First-principles data

## trigonal PbGeCSi in P3m1, trigonal, pressurized to 1.5 GPa
rev-vdW-DF2 results
cell length a: 3.573 Å
length of lattice vector c: 21.61 Å
ρ: 6.673 g/cm^3
mean nearest-neighbour distance: 2.222 Å
minimum distance from Ge to its nearest neighbors: 2.312 Å
maximum first-shell bond length around germanium: 2.448 Å